1. amorphous In-Ga-Zn oxide (In:Ga:Zn = 1:2:1), In atom (neighbours O at 2.09, 2.09, 2.11, 2.19 and 2.24 Å; nearest metal Zn at 3.09 Å; 2.74 Å from the defect) at interstitial H (charge 0; as unbonded H; nearest metals Zn at 2.3 Å, Ga at 2.5 Å, Zn at 2.7 Å, Ga at 2.7 Å and In at 2.7 Å): HSE06 on r2SCAN geometries (remark: a learned potential made the glass; this form is never the stable one in HSE06) Ns↑ − Ns↓ in the atom's PAW sphere -0.003 electrons, p-electron spin moment of the atom within its PAW sphere -0.002 electrons, d-orbital spin population in the atom's PAW sphere 0.000 electrons
2. amorphous InGaZnO4 of low density (5.24 g/cm³), In atom (neighbours O at 2.11, 2.12, 2.12, 2.22 and 2.24 Å; nearest metal Ga at 3.35 Å; 4.34 Å from the defect) at an O vacancy (charge +1; the missing O was bonded to 1 In, 1 Ga and 2 Zn; nearest metals In at 1.9 Å, Zn at 2.3 Å, Zn at 2.4 Å, Ga at 2.7 Å and Zn at 3.6 Å): r²SCAN (remark: a learned potential made the glass; this form is never the stable one in HSE06) Ns↑ − Ns↓ in the atom's PAW sphere 0.003 electrons, p-electron spin moment of the atom within its PAW sphere 0.000 electrons, d-orbital spin population in the atom's PAW sphere 0.000 electrons